## Hg2CdSe3 [Cc]
r2SCAN+rVV10 results
B/G ratio: 4.08
speed of longitudinal sound waves: 3.14 km s⁻¹
S-wave velocity VS: 1.35 km s⁻¹
average sound velocity: 1.52 km s⁻¹
TD: 148 K
minimum lattice thermal conductivity: 0.35 W/(m K)

## Pt6Y2P [R-3m, #166]
DFT-r2SCAN results
formation enthalpy: -1.10 eV atom⁻¹

## C25H30Cl2FeN6O8 [P1, #1]
r2SCAN+rVV10 results
me* at 11° from b: 1.8 m_0
conduction-band effective mass at 7° from the a axis: 11 m_0

## Ti4MnNiZnMgO12 [P1, #1]
r2SCAN+U results
splitting between the top valence band and the next same-spin band: 0.01 eV

## Ni2MgAsO6 [P1, #1]
r2SCAN+U results
absolute value of eQV_zz/h at the arsenic nucleus: 29.4 MHz
max. NQR freq. (As): 14.9 MHz

## SrNiGaGe2 [I-4m2]
DFT-r2SCAN results
Sr-site Vzz: 0.31 ×10²¹ V/m²
Sr quadrupolar asymmetry parameter ηQ: 0.00
absolute value of eQV_zz/h at the strontium nucleus: 2.32 MHz
max. NQR freq. (Sr): 0.387 MHz
Ni-site Vzz: 0.02 ×10²¹ V/m²
Ga-site Vzz: -3.51 ×10²¹ V/m²

## K2Fe(SO4)2·2H2O [P-1, #2]
r2SCAN+U results
n(K 3p) per atom summed over filled states: 6.0
barycentre of the filled part of the K 3p band referenced to the valence band edge Ev: -12.55 eV
n(Fe 3d) per atom summed over filled states: 6.2
barycentre of the filled part of the Fe 3d band referenced to the valence band edge Ev: -3.13 eV
n(H 1s) per atom summed over filled states: 0.3
barycentre of the filled part of the H 1s band referenced to the valence band edge Ev: -8.89 eV

## ordered InSb0.25As0.75 [P-43m, #215]
r2SCAN+rVV10 results
elastic modulus c11: 78.4 GPa
elastic modulus c12: 44.2 GPa
elastic modulus c44: 35.0 GPa

## Pt8Si [I4/mmm]
DFT-r2SCAN results
ratio of absorption cross-section to particle volume for a small sphere suspended in water at wavelengths of 400 to 700 nm: 13 μm²/μm³
ratio of absorption cross-section to particle volume for a small sphere suspended in water at wavelengths of 700 to 1350 nm: 3.3 μm²/μm³

## Cu2IrNi6 [C2/m, #12]
DFT-r2SCAN results
μ_0M_s: 0.45 T
P(EF): -65 %

## FeGeOSe [Pca21, #29]
DFT-HSE06 results
calculated electronic band gap: 1.73 eV

## GaMn2V2 [I4mm, #107]
DFT-r2SCAN results
Ga-site Vzz: -4.67 ×10²¹ V/m²
Ga quadrupolar asymmetry parameter ηQ: 0.00
absolute value of eQV_zz/h at the gallium nucleus: 19.3 MHz
max. NQR freq. (Ga): 9.64 MHz

## NpGa2PbBr8 [P2/m, #10]
r2SCAN+rVV10 results
electron effective mass at 13° from [10−1]: 14 m_0
electron effective mass at 16° from [101]: 17 m_0

## TiAmSi3O9 [P-6c2, #188]
r2SCAN+U results
V/N: 12.8 Å^3/atom

## Y8GeAs3Te4 [R-3m]
r2SCAN+rVV10 results
incompressibility: 73 GPa

## CaMo3B4O12 [C2, #5]
r2SCAN+U results
incompressibility: 166 GPa